CaCu2SiSe4 (I-42m)
functional: DFT (r2SCAN)
modulus of elasticity in shear: 12.8 GPa
Young's modulus: 35.6 GPa
lateral contraction ratio ν: 0.39
density ρ: 4.60 g/cm3
inverse volume compressibility: 48.2 GPa
universal anisotropy index A^U: 1.7

MgFrI₃ (P6₃/mmc, no. 194)
functional: r²SCAN+rVV10
modulus of elasticity in shear: 6.4 GPa
Young's modulus: 16.8 GPa
lateral contraction ratio ν: 0.32
density ρ: 5.12 g/cm3
inverse volume compressibility: 15.2 GPa
universal anisotropy index A^U: 3.6

Zn₁₆Cu₇Hf₆ (Fm-3m, no. 225)
functional: DFT (r2SCAN)
Fermi-level DOS including spin-orbit effects: 0.48 per eV per atom
E_coh (SOC): 3.23 eV/atom

IrCo₃ (Pm-3m, no. 221)
functional: DFT (r2SCAN)
avg. Bader charge (Co): 0.29 e
avg. Bader charge (Ir): -0.86 e